Calculated properties

When SrZrF6 [P312] is calculated with PET-MAD-S 1.6 (machine-learned potential), the volume is 18.1 Å³ per atom.
We ran hybrid DFT (HSE06) on Mg2SnGeN4 [#31] and found that its calculated smallest direct gap is 2.781 eV, its hole mass (harmonic mean over directions) is 0.904 m_e, its shear modulus (Hill average) is 79.79 GPa, its Young's modulus (Hill average) is 203.6 GPa, its Poisson's ratio (Hill average) is 0.276 and its longitudinal speed of sound in a polycrystal is 7.292 km/s.
We ran DFT-PBEsol on NiAs-type SnCu and found that its resistivity at 300 K is 5.4 μΩ cm.
We ran BLYP on Na2Bi2O2SSe [P4mm] (+1.5% uniaxial strain along [001]) and found that its volume is 20.9 Å³ per atom.
When Zr4N3 [#166] is calculated with PET-MAD-S 1.6 (machine-learned potential) (remark: without LO-TO splitting), the top optical phonon is 473 cm⁻¹.
We ran hybrid DFT (HSE06) on Ba3Mg3AsP2H3 [#146] and found that its calculated smallest direct gap is 2.894 eV.
We ran SCAN on C15 NbCr2 [Fd-3m] (-2.4% uniaxial strain along [110]) and found that its calculated band gap is 0.00 eV.
We ran DFT (r2SCAN) on MoCu [#38] and found that its resistivity at 300 K is 65.5 μΩ cm.